First-principles data

Compound	Space group	Functional	Result
Al1 Ge2 Mg1 Y1	P3m1	r2SCAN+SOC	formation energy from the elements -0.59 eV/atom
Nb6 W1 Zn1	I4/mmm	r2SCAN+SOC	volume 17.3 Å^3/atom